Calculated properties

With PBE, we obtain for the (11-20) surface of hexagonal-diamond Ge in P63/mmc (4.1 Å film, hydrogen-capped) a surface energy referenced to the bulk and molecular H2 of 0.302 J/m^2.
With PBE, we obtain for the (100) surface of SiGe in Pmna (7.9 Å film, hydrogen-capped) a surface energy referenced to the bulk and molecular H2 of 0.224 J/m^2.